We ran r2SCAN meta-GGA on Ba4ISbTe2 [P2, No. 3] (remark: doubtful) and found that its conduction-band effective mass is 0.38 m_0. We ran rVV10 on C26H10F2N4S2 [P-1, No. 2] (at 1 GPa) and found that its conduction-band effective mass is 1.07 m_0. When Ca3O8V2 [C2/m, No. 12] is calculated with r2SCAN meta-GGA, the conduction-band effective mass is 2.11 m_0. When O8SnW2 [P-3m1, No. 164] is calculated with rev-vdW-DF2, the conduction-band effective mass is 2.04 m_0. When BeGe2N4Zn [Ama2, No. 40] is calculated with DFT (PBEsol), the conduction-band effective mass is 0.21 m_0. When As2CsMg3SbZn [Pmm2, No. 25] is calculated with TPSS, the conduction-band effective mass is 0.16 m_0. When Cd6S2SnTe8Zn3 [P1, No. 1] is calculated with r2SCAN meta-GGA, the conduction-band effective mass is 0.18 m_0. When C16H12N2O8PtS4 [P-1, No. 2] (at 4 GPa) is calculated with rVV10 (remark: doubtful: the cell isn't fully relaxed), the conduction-band effective mass is 1.14 m_0. We ran DFT (PBEsol) on PbCdF4 [P4/mmm] and found that its conduction-band effective mass is 0.46 m_0. We ran rev-vdW-DF2 on Hf3S5Se [Cm, No. 8] (remark: doubtful) and found that its conduction-band effective mass is 0.54 m_0. We ran r2SCAN meta-GGA on As2BaGeSr [P21, No. 4] (+0.75% biaxial strain in the (001) plane) and found that its conduction-band effective mass is 0.53 m_0. When InS3Sn [C2/m, No. 12] (on the lattice of InGeS3) is calculated with rev-vdW-DF2, the conduction-band effective mass is 0.26 m_0.